A surface Zr atom (bonded to 6 O and H; 1.4 Å below the adsorbate-free surface's top heavy atom) beside intact adsorbed SiHMe3 on pristine (-111) facet of m-ZrO2 (coverage 0.75 per nm²) was studied in PBEsol ΔSCF on r²SCAN+rVV10 geometries (remark: its lab check passed, but had no case like this; at best metastable, as a reacted form is lower; less sure for a transition metal in a compound), where its core-level Zr 3d5/2 binding-energy shift (relative to the substrate's own line) equals -0.02 eV.